Task: estimate the r²SCAN+rVV10 result for Cs2LiLuBi2 in Ibam.
Answer: distance to the next valence band 0.50 eV

Task: estimate the r²SCAN+U+rVV10 result for KTl2CrCl6 in P2_1/c.
Answer: mean spins with what they induce (Cr) 3 μB

Q: What does r²SCAN+U give for Ca2Mn2O7 in P-1?
A: The net moment is 0.00 μB per atom.

Q: What does r²SCAN give for HoNi5Ge3 in Pnma?
A: The states at the Fermi level is 0.45 per eV per atom.